aqueous [Ti(C$_6$H$_4$O$_2$)$_2$(OH)$_2$]²⁻ ion, octahedral, singlet, ligand bound by 4 phenolic O; ligand, in any protonation state: catecholate
functional: B3LYP-D4/C-PCM with 12 explicit outer waters
average titanium–phenolic O bond length: 1.996 Å
mean Ti–O(hydroxido) bond length: 1.926 Å
hydrogen-bond number N$_{HB}$ (donor: solute, acceptor: outer waters): 0.00
count of accepted hydrogen bonds from outer-sphere water: 9